Within r2SCAN+rVV10 with HSE06 band edges, the rhombohedral KPrS2(10-14)/cubic BaSnO3(110) heterojunction (remark: 4f levels left out) is found to have a valence band offset of the film with respect to the substrate of 2.18 eV and a conduction band offset of the film with respect to the substrate of 2.67 eV.
the rhombohedral CdCN2(01-12)/tetragonal SnO(001) heterojunction was studied in r2SCAN+rVV10 with HSE06 band edges, where its valence band offset of the film with respect to the substrate equals -1.03 eV and its conduction band offset of the film with respect to the substrate equals 2.33 eV.
a fcc Cu(100)/orthorhombic Sr2Si(100) stack, lattice match 3 was studied in r2SCAN+rVV10, where its shortest film–substrate distance equals 2.38 Å and its interface dipole equals 2.95 eV.
Within r²SCAN, Ni3Hf deposited on amorphous HfO2 (remark: a learned potential made the glass; this method failed a lab check: effective work function on HfO₂) is found to have an effective work function of 3.94 eV.
Within r2SCAN+rVV10, Pna21 MgSiN2(010) on R-3c Ga2O3(01-12) is found to have an interfacial work of separation of 3.47 J m⁻², a shortest film–substrate distance of 1.68 Å and an interface dipole of -0.710 eV.
Within r2SCAN+rVV10, I41/amd Sn(101) on Pm-3m SmRh(110), fit 2 is found to have an interfacial work of separation of 2.11 J m⁻², a shortest film–substrate distance of 2.65 Å and a CPD of 0.558 eV.
Within r2SCAN+rVV10, Pm-3m BaNbO3(100) on Fm-3m TiN(100), fit 2 is found to have an interfacial work of separation of 1.40 J m⁻², a shortest film–substrate distance of 2.19 Å and a CPD of -0.503 eV.
Within r2SCAN+rVV10 with HSE06 band edges, a tetragonal TiAl(110) contact to trigonal MgBe2N2(10-11) (remark: this method failed a lab check: a barrier's change between two metals on one substrate) is found to have a barrier height ΦBn of 3.03 eV and a barrier height ΦBp of 2.39 eV.
Within HSE06 + SOC, the interface of GaP with In0.0625Ga0.9375As0.1875P0.8125, pseudomorphic on GaP(001) is found to have a conduction band offset of the second layer with respect to the first layer of -0.0363 eV, a valence band offset of the first layer with respect to the second layer of -0.206 eV, a computed band gap of the first layer of 2.22 eV and a computed band gap of the second layer of 1.98 eV.
a cubic BaS(100)/c-BN(110) stack was studied in r2SCAN+rVV10, where its interfacial work of separation equals 0.458 J m⁻², its shortest film–substrate distance equals 2.01 Å and its interface dipole equals -1.31 eV.
Within r2SCAN+rVV10 with HSE06 band edges, the tetragonal BaO2(110)/rhombohedral RbSmO2(10-14) heterojunction (remark: 4f levels left out) is found to have a valence band offset of the film with respect to the substrate of 0.194 eV and a conduction band offset of the film with respect to the substrate of -0.833 eV.
Fm-3m TiC(100) on R3m MoS2(0001) was studied in r2SCAN+rVV10, where its shortest film–substrate distance equals 2.81 Å and its interface dipole equals -0.0450 eV.
the tetragonal PbTiO3(100)/cuprite Cu2O(110) heterojunction was studied in r2SCAN+rVV10 with HSE06 band edges, where its valence band offset of the film with respect to the substrate equals -1.27 eV and its conduction band offset of the film with respect to the substrate equals -0.369 eV.
The (100) surface of Co21Ga2B6 [Fm-3m] was studied in r²SCAN, where its surface energy σ equals 2.38 J m⁻².
I4/mmm In(110) on Pnma ZrGe(001), fit 2 was studied in r2SCAN+rVV10, where its interfacial work of separation equals 1.60 J m⁻², its shortest film–substrate distance equals 2.81 Å and its CPD equals 0.391 eV.
a fcc Au(110) contact to cubic CuI(110) was studied in r2SCAN+rVV10 with HSE06 band edges (remark: this method failed a lab check: a barrier's change between two metals on one substrate), where its barrier height ΦBn equals 2.01 eV and its barrier height ΦBp equals 0.550 eV.